Within WC, a two-dimensional structure of titanium sulfide TiS2 (constrained to the TiSe2 lattice) is found to have a VBM depth below vacuum of 6.00 eV. A two-dimensional structure of lead chloride PbCl2 was studied in HSE06 hybrid DFT, where its VBM depth below vacuum equals 7.91 eV. Within DFT-LDA, a sheet of CdF2 (+3% biaxial strain in its plane) is found to have a VBM depth below vacuum of 8.69 eV. A two-dimensional structure of Ge2SSe (in-plane εxx = εyy = +2.4%) was studied in GGA-PBE, where its VBM depth below vacuum equals 4.99 eV. A two-dimensional structure of strontium bismuth telluride SrBi2Te4 was studied in GGA-PBE, where its VBM depth below vacuum equals 5.55 eV. A two-dimensional structure of molybdenum sulfide MoS2 was studied in SCAN, where its VBM depth below vacuum equals 6.17 eV. A two-dimensional structure of chromium bromide CrBr3 was studied in r2SCAN meta-GGA, where its VBM depth below vacuum equals 7.00 eV. A two-dimensional structure of Hf2SnS3Se3 (in-plane εxx = εyy = -1.5%) was studied in GGA-PBE, where its VBM depth below vacuum equals 5.82 eV. Within GGA-PBE, a two-dimensional structure of indium gallium selenide InGaSe2 (remark: doubtful) is found to have a VBM depth below vacuum of 5.81 eV. Within PBE+D3, a sheet of CdHgI4 is found to have a VBM depth below vacuum of 6.27 eV. A two-dimensional structure of CrAsS4 (in-plane εxx = εyy = +1.5%) was studied in SCAN (remark: not the ground state), where its VBM depth below vacuum equals 6.46 eV. Within revPBE, a two-dimensional structure of molybdenum selenide MoSe2 is found to have a VBM depth below vacuum of 5.25 eV. Within GGA-PBE, a two-dimensional structure of HfSSe (in-plane εxx = εyy = +2.25%) (remark: doubtful) is found to have a VBM depth below vacuum of 5.97 eV. Within GGA-PBE, a two-dimensional structure of magnesium oxide MgO (remark: doubtful) is found to have a VBM depth below vacuum of 4.93 eV. A sheet of CdSeMoO6 was studied in GGA-PBEsol, where its VBM depth below vacuum equals 8.47 eV. Within GGA-PBEsol, a two-dimensional structure of tin platinum sulfide SnPtS4 is found to have a VBM depth below vacuum of 6.07 eV.